DFT results

We ran PBEsol ΔSCF on r2SCAN+rVV10 geometries on an F atom (bonded to Si; one of 2 alike) of intact adsorbed SiF2 on H/Ru(0001) (1 ML, fcc hollow) (coverage 0.99 × 10¹⁴ cm⁻²) (remark: not checked against measurements; a bond of the surface opens) and found that its ΔBE(F 1s) vs. F bonded to Si in SiF2(g) (adsorbate-free surface work function Φ added) is -2.65 eV.

When an F atom (in C4F4; bonded to C; F-C 1.34 Å; one of 2 alike) of reacted hexafluorobutadiene (split into C4F4 (on Hf and O) and 2 × F (on Hf)) on clean (001)-oriented monoclinic HfO2 surface (coverage 0.95 × 10¹⁴ cm⁻²) is calculated with r2SCAN ΔSCF on r2SCAN+rVV10 geometries (remark: not checked against measurements; the surface is metastable, as it has a lower form; other products may be lower), the core-level F 1s binding-energy shift (relative to F bonded to C in gaseous C4F6, a weighted mean over 6 such atoms) is -1.57 eV, the initial-state part of the F 1s shift (relative to F bonded to C in gaseous C4F6, a weighted mean over 6 such atoms) is -0.16 eV and the final-state (screening) part of the F 1s shift (relative to F bonded to C in gaseous C4F6, a weighted mean over 6 such atoms) is -1.41 eV.

We ran HSE06 ΔSCF on r2SCAN+rVV10 geometries on an F atom (in F5W; bonded to W, and to Ga of the surface; F-W 2.28 Å, F-surface Ga 1.84 Å) of reacted WF6 (split into F5W (on Ga and O) and F (on Ga)) on beta-Ga2O3 (010) (clean surface) (coverage 0.73 × 10¹⁴ cm⁻²) (remark: not checked against measurements; the surface is metastable, as it has a lower form; other products may be lower) and found that its F 1s XPS chemical shift referenced to the F atom bonded to W in the free WF6 molecule is -2.60 eV.

When an F atom (bonded to C; one of 4 alike) of intact adsorbed hexafluoroacetylacetone (enol) on clean (10-10) surface of AlN (coverage 1.08 × 10¹⁴ cm⁻²) is calculated with HSE06 ΔSCF on r2SCAN+rVV10 geometries (remark: not checked against measurements; at best metastable, as a reacted form is lower), the core-level F 1s binding-energy shift (relative to F bonded to C in gaseous Hhfac, a weighted mean over 5 such atoms) is -0.47 eV.